| Formula | Symmetry | Functional | Hole conductivity effective mass (directional harmonic mean) [mₑ] |
|---|---|---|---|
| CsNaPdH2 | R3m | r2SCAN | 2.299 |